We ran PBEsol on zinc as a solute on the (111) face of cubic Cu [Fm$\bar{3}$m] (non-reconstructed (557) slab, (100)-type close-packed steps, terraces 12.4 Å across, Zn_ad in a terrace hcp site, line density 1/(7.6 Å) parallel to the step) and found that its z − z(unrelaxed terrace) is 1.87 angstrom and its minimum Zn-Cu distance is 2.42 angstrom.